Computed values

HF-modified H:Si0.5Ge0.5(100)-(2×1) (2.4 added HF/nm², originally one H per dimer atom), recoil ejection of H from the surface, single trajectory, H bonded to 1 surface Ge atom and 1.66 Å lower than the highest atom, given 3.349 eV of kinetic energy along the outward normal, 1.22 nm² supercell, T = 0 K by r²SCAN molecular dynamics -> potential energy gain after 2.25 fs 1.03 eV, potential energy gain after 5.24 fs 2.31 eV, potential energy gain after 9.71 fs 2.84 eV, potential energy gain after 16.05 fs 3.06 eV, potential energy gain after 24.2 fs 3.14 eV
a-SiO2 (free OH areal density 1.4 nm⁻²), one impact of a neutral 5 eV Cl atom, incident along the normal, aimed at a point 0.1 Å from the highest Si atom, on a line that passes 1.28 Å from O at the top and 1.96 Å from H 0.1 Å above the top, slab at 0 K, depths below the host's highest atom, negative above it by r²SCAN molecular dynamics (remark: the total energy wasn't well conserved; one trajectory, not a mean; a learned potential made the glass) -> potential energy gain after 1.3 fs -0.09 eV, potential energy gain after 13.3 fs -0.21 eV, potential energy gain after 25.3 fs 0.07 eV, potential energy gain after 38.8 fs 1.71 eV, potential energy gain after 50.8 fs 2.50 eV, potential energy gain after 77.8 fs 3.03 eV
Br-passivated 2×1 Si(100) surface with each dimer atom capped by a single Br, one impact of a neutral 25 eV Kr atom, straight down the normal, aimed 0.93 Å off the Br atom sitting 2.1 Å above the top and 0.70 Å off the Si atom at the top, slab at 0 K, depth measured downward from the host's highest atom, negative above by r²SCAN molecular dynamics (remark: one trajectory, not a mean) -> potential energy gain after 667.9 fs 8.83 eV
amorphous Al2O3 with surface OH, after rearrangement, recoil ejection of H from the surface, 6.896 eV primary knock-on atom H in the topmost position, 1 H–O bond to the slab, directed along the normal toward vacuum, 1.11 nm² cell, 0 K, one simulation by r²SCAN molecular dynamics (remark: a learned potential made the glass) -> potential energy gain after 1.53 fs 1.41 eV, potential energy gain after 3.38 fs 3.60 eV, potential energy gain after 6.3 fs 4.96 eV, potential energy gain after 11.68 fs 5.43 eV, potential energy gain after 19.29 fs 5.57 eV
clean monoclinic HfO2(-111) surface, one impact of a neutral 50 eV Ar atom, tilted 30° from normal incidence, impact parameter 1.97 Å relative to O 1.0 Å under the top and 0.48 Å relative to Hf 1.5 Å under the top, 0 K, depth referenced to the highest host atom (negative above) by r²SCAN molecular dynamics (remark: one trajectory, not a mean) -> potential energy gain after 362.6 fs 9.41 eV
clean Mo(110) surface, one impact of a neutral 35 eV Ar atom, perpendicular incidence, nominal impact point 0.1 Å from the topmost Mo, incidence axis 0.10 Å from Mo in the top layer and 1.47 Å from Mo 2.1 Å below that layer, Ts = 0 K, depth zero at the host's topmost atom and increasing into the bulk by r²SCAN molecular dynamics (remark: one trajectory, not a mean) -> potential energy gain after 1 fs -0.03 eV, potential energy gain after 6 fs -0.03 eV, potential energy gain after 11 fs 0.09 eV, potential energy gain after 16 fs 1.21 eV, potential energy gain after 21.4 fs 13.44 eV, potential energy gain after 25.2 fs 25.93 eV
rearranged amorphous Si3N4 with NH2 and NH groups, one impact of a neutral 35 eV Ar atom, projectile launched perpendicular to the surface, aimed to miss nitrogen 4.2 Å deep by 1.12 Å and silicon 5.2 Å deep by 0.41 Å, 0 K substrate, depths taken from the highest host atom, negative above it by r²SCAN molecular dynamics (remark: one trajectory, not a mean; a learned potential made the glass) -> potential energy gain after 31.5 fs 6.83 eV, potential energy gain after 37.6 fs 11.19 eV, potential energy gain after 43.1 fs 14.51 eV, potential energy gain after 71.3 fs 19.71 eV, potential energy gain after 126.8 fs 15.03 eV, potential energy gain after 190.9 fs 12.17 eV
pristine Al(111) after an uptake of 10.9 F atoms nm⁻², recoil ejection of AlF from the surface, AlF kicked as a unit along the outward surface normal, shared ligands included, bound by 6 Al-Al and 1 F-Al bonds, Al 4.28 Å below the topmost atom, 0.83 nm² supercell, T = 0 K, one 4.375 eV recoil trajectory by r²SCAN molecular dynamics -> potential energy gain after 220.71 fs 3.25 eV, potential energy gain after 282.82 fs 3.46 eV, potential energy gain after 351.47 fs 3.25 eV, potential energy gain after 429.93 fs 3.34 eV
germanium (100) (clean p(2×2) asymmetric-dimer starting surface, HCl uptake 3.1 nm⁻²), recoil ejection of GeCl from the surface, recoil: 6.964 eV to whole GeCl, direction: outward normal, Ge-Ge bonds to surface: 3, depth of group's Ge below highest atom: 2.03 Å, cell: 1.28 nm², temperature: 0 K, one trajectory by r²SCAN molecular dynamics -> potential energy gain after 16.19 fs 0.88 eV, potential energy gain after 31.59 fs 2.26 eV, potential energy gain after 51.39 fs 3.39 eV, potential energy gain after 73.39 fs 3.94 eV, potential energy gain after 97.59 fs 4.19 eV, potential energy gain after 128.39 fs 4.69 eV